{"compound": "In4GaAs4N", "space_group": "Imm2", "method": "r²SCAN", "remark": "doubtful: the cell and its end members may not have kept one structure", "mixing enthalpy with respect to Imm2 GaIn4N5 and Imm2 GaIn4As5 [meV per atom]": 148.1}
{"compound": "In4GaAs3N2", "space_group": "Imm2", "method": "HSE", "mixing enthalpy with respect to Imm2 GaIn4N5 and Imm2 GaIn4As5 [meV per atom]": 130.0}